Calculated properties

* HfNi2Si2 on GaN(10-10): DFT-r2SCAN interfacial energy γ 1.66 J m⁻²
* Y$_5$Sn$_3$ contact on 6H-SiC(000$\bar{1}$): DFT-r2SCAN interfacial energy γ 1.55 J m⁻²
* YZn contact on ZnO(0001): DFT-r2SCAN interfacial energy γ -3.82 J m⁻²
* TaB on c-BN(110): DFT-r2SCAN interfacial energy γ 4.34 J m⁻²
* Er$_2$Pt contact on GaSb(110): DFT-r2SCAN interfacial energy γ -0.29 J m⁻²
* HfMo$_2$ contact on Ge(110): DFT-r2SCAN interfacial energy γ 0.32 J m⁻²
* ScNi$_2$ contact on GaN(000$\bar{1}$): DFT-r2SCAN interfacial energy γ 0.42 J m⁻²
* Pd$_2$Ga contact on GaN(0001): DFT-r2SCAN interfacial energy γ 1.66 J m⁻²
* V$_2$C contact on GaN(0001): DFT-r2SCAN interfacial energy γ 0.86 J m⁻²
* Zr$_5$Si$_3$ contact on AlAs(001): DFT-r2SCAN interfacial energy γ 0.59 J m⁻²
* BaSi$_6$ contact on 4H-SiC(000$\bar{1}$): DFT-r2SCAN interfacial energy γ 1.00 J m⁻²
* V$_3$Ge contact on AlGaN$_2$(0001): DFT-r2SCAN interfacial energy γ 0.85 J m⁻²
* α-FeSi$_2$ contact on AlGaN$_2$(10$\bar{1}$0): DFT-r2SCAN interfacial energy γ 2.00 J m⁻²
* NbAl3 on 3C-SiC(001): DFT-r2SCAN interfacial energy γ 2.45 J m⁻²
* IrSi contact on Si(100), with Ga segregated at the interface: DFT-r2SCAN interfacial energy γ 1.19 J m⁻²
* ErPt$_2$ contact on AlGaAs$_2$(001): DFT-r2SCAN interfacial energy γ 0.51 J m⁻²
* Ag on GaSb(001): DFT-r2SCAN interfacial energy γ 0.65 J m⁻²
* LaSe contact on β-Ga$_2$O$_3$(100): DFT-r2SCAN interfacial energy γ -2.26 J m⁻²
* Ti3Au on GaAs(110): DFT-r2SCAN interfacial energy γ 0.05 J m⁻²
* VNi$_2$ contact on BeTe(001): DFT-r2SCAN interfacial energy γ 1.61 J m⁻²
* Nb4N5 on SiGe(110): DFT-r2SCAN interfacial energy γ 1.63 J m⁻²
* Zr$_2$Ag contact on GaAs(100): DFT-r2SCAN interfacial energy γ -1.00 J m⁻²
* BaSi$_6$ contact on Si(100), with Er segregated at the interface: DFT-r2SCAN interfacial energy γ 0.00 J m⁻²
* CaAl$_2$ contact on AlN(0001): DFT-r2SCAN interfacial energy γ 1.71 J m⁻²